[r²SCAN, for the best-conducting or the mean polarisation] SrMgBiSb (P4/nmm): lowest plasmon energy (best-conducting or mean polarization) = 1.83 eV
[r²SCAN+rVV10, for the best-conducting or the mean polarisation] KCu4S3 (P4/mmm): lowest plasmon energy (best-conducting or mean polarization) = 1.04 eV
[r²SCAN+rVV10, for the best-conducting or the mean polarisation] PdTe4Se3 (R-3m): lowest plasmon energy (best-conducting or mean polarization) = 5.95 eV
[PBEsol, for the best-conducting or the mean polarisation] SrSnGe2 (P4/mmm), wavelength: 532, thickness: 10: lowest plasmon energy (best-conducting or mean polarization) = 13.82 eV
[r²SCAN, for the best-conducting or the mean polarisation] TaMoS4 (Pmma): lowest plasmon energy (best-conducting or mean polarization) = 0.91 eV
[PBEsol, for the best-conducting or the mean polarisation] Sc3Cd3CN (P3m1), wavelength: 633, thickness: 10 (remark: above a zero of ε1 at 7.53 eV that is too damped to count): lowest plasmon energy (best-conducting or mean polarization) = 11.68 eV
[r²SCAN, for the best-conducting or the mean polarisation] SrCuGe (P-6m2) (remark: above a zero of ε1 at 0.94 eV that is too damped to count): lowest plasmon energy (best-conducting or mean polarization) = 3.11 eV
[r²SCAN+rVV10, for the best-conducting or the mean polarisation] KMo3Se3 (P6_3/m), wavelength: 633, thickness: 10: lowest plasmon energy (best-conducting or mean polarization) = 0.79 eV, interband onset energy (interband ε₂ = 1, best-conducting or average polarisation) = 1.89 eV
[r²SCAN+rVV10, for the best-conducting or the mean polarisation] NbTe4 (P4/mcc): lowest plasmon energy (best-conducting or mean polarization) = 0.84 eV
[r²SCAN+rVV10, for the best-conducting or the mean polarisation] C15 LuRh2: lowest plasmon energy (best-conducting or mean polarization) = 10.22 eV
[r²SCAN, for the best-conducting or the mean polarisation] BaPt2Ge2 (P4/nmm): lowest plasmon energy (best-conducting or mean polarization) = 12.62 eV
[r²SCAN, for the best-conducting or the mean polarisation] CaGa (Cmcm) (remark: above a zero of ε1 at 3.91 eV that is too damped to count): lowest plasmon energy (best-conducting or mean polarization) = 12.49 eV
[PBEsol, for the best-conducting or the mean polarisation] CaNi2Zn2 (I4/mmm), wavelength: 633, thickness: 10 (remark: above a zero of ε1 at 5.71 eV that is too damped to count): lowest plasmon energy (best-conducting or mean polarization) = 11.40 eV
[r²SCAN, for the best-conducting or the mean polarisation] LiMg2Pt (Fm-3m) (remark: above a zero of ε1 at 3.66 eV that is too damped to count): lowest plasmon energy (best-conducting or mean polarization) = 6.88 eV
[r²SCAN+rVV10, for the best-conducting or the mean polarisation] ZnNiTe (F-43m): lowest plasmon energy (best-conducting or mean polarization) = 17.16 eV
[r²SCAN, for the best-conducting or the mean polarisation] Hf3SnC2 (P63/mmc) (remark: above a zero of ε1 at 1.10 eV that is too damped to count): lowest plasmon energy (best-conducting or mean polarization) = 19.45 eV
[r²SCAN+rVV10, for the best-conducting or the mean polarisation] ScBr2 (P-3m1), wavelength: 633, thickness: 10: lowest plasmon energy (best-conducting or mean polarization) = 2.01 eV
[r²SCAN+rVV10, for the best-conducting or the mean polarisation] TlPbTe2Cl2 (P21/m): lowest plasmon energy (best-conducting or mean polarization) = 2.57 eV
[r²SCAN+rVV10, for the best-conducting or the mean polarisation] Pt3CuBi8 (R-3): lowest plasmon energy (best-conducting or mean polarization) = 14.63 eV
[r²SCAN, for the best-conducting or the mean polarisation] NaSrNiGa (Cmcm): lowest plasmon energy (best-conducting or mean polarization) = 5.49 eV
[r²SCAN, for the best-conducting or the mean polarisation] D023 ZrAl3: lowest plasmon energy (best-conducting or mean polarization) = 16.40 eV
[r²SCAN+rVV10, for the best-conducting or the mean polarisation] TlCu2S2 (I4/mmm): lowest plasmon energy (best-conducting or mean polarization) = 1.34 eV
[r²SCAN+rVV10, for the best-conducting or the mean polarisation] Zr3Pt (Pm-3n): lowest plasmon energy (best-conducting or mean polarization) = 13.08 eV
[r²SCAN, for the best-conducting or the mean polarisation] CaAuZn (Pnma) (remark: above a zero of ε1 at 3.97 eV that is too damped to count): lowest plasmon energy (best-conducting or mean polarization) = 8.74 eV